Computed values

Calculations on LiNi2P2 [I4/mmm] with PET-OMAD-S (machine-learned potential) yield a bulk elastic modulus of 127 GPa.
With r2SCAN meta-GGA, we obtain for CrB-type VB a bulk elastic modulus of 287 GPa.
With PET-OMAD-S (machine-learned potential), we obtain for TaZrC [P3m1] (remark: doubtful: the cell is unstable against strain in DFT) a bulk elastic modulus of 162 GPa.
With GGA-PBEsol, we obtain for Sr2Sb5As [Cm] a bulk elastic modulus of 36 GPa.
With GGA-PBEsol, we obtain for TiW2Sn [Ama2] a bulk elastic modulus of 214 GPa.
Calculations on BeZn3S2Se2 [Amm2] with PET-OMAD-S (machine-learned potential) yield a bulk elastic modulus of 72 GPa.
With GGA-PBEsol, we obtain for MgCd4SSe4 [Imm2] a bulk elastic modulus of 53 GPa.
Calculations on Nb5V3Au4 [P1] with SevenNet-l3i5 (machine-learned potential) (remark: doubtful: it relaxed to a cell whose proportions differ from the given one's by over 8%) yield a bulk elastic modulus of 167 GPa.
With PET-OMat-S+D3(BJ) (machine-learned potential), we obtain for NaSnAs [P3m1] a bulk elastic modulus of 31 GPa.
Calculations on Zr4AuZn3 [P4/mmm] with GGA-PBEsol yield a bulk elastic modulus of 124 GPa.
With PET-OMat-S (machine-learned potential), we obtain for Ba4SbI5 [C2/m] a bulk elastic modulus of 9 GPa.
Calculations on CrPt2 [Immm] with HSE06 hybrid DFT (remark: not the ground state; doubtful) yield a bulk elastic modulus of 282 GPa.
With GGA-PBEsol, we obtain for V2Ni4AlGa5 [I4/mmm] a bulk elastic modulus of 172 GPa.
With MACE-MPA-0 (machine-learned potential), we obtain for ScSb2 [I4/mcm] a bulk elastic modulus of 71 GPa.
With GGA-PBEsol, we obtain for In5GaP2Sb4 [Cm] a bulk elastic modulus of 50 GPa.
Calculations on Y2LiSn [P4/mmm] with HSE06 hybrid DFT yield a bulk elastic modulus of 52 GPa.
Calculations on Mg2PbSiP4 [I-4] with GGA-PBEsol yield a bulk elastic modulus of 63 GPa.
Calculations on ReNb2S2Se4 [P3m1] with rVV10 yield a bulk elastic modulus of 43 GPa.
With GGA-PBEsol, we obtain for CsRb2TlCl6 [R3] a bulk elastic modulus of 15 GPa.
Calculations on SrPbHf2O6 [Imm2] with GGA-PBEsol yield a bulk elastic modulus of 165 GPa.
Calculations on Na2LiSbS4 [P-42m] with GGA-PBEsol yield a bulk elastic modulus of 8 GPa.
Calculations on Ni4LiSb [C2/m] with GGA-PBEsol yield a bulk elastic modulus of 156 GPa.
Calculations on SrZnSn3 [I4mm] with r2SCAN meta-GGA yield a bulk elastic modulus of 48 GPa.
Calculations on Ga3Al4P6Bi [R3m] with GGA-PBEsol yield a bulk elastic modulus of 76 GPa.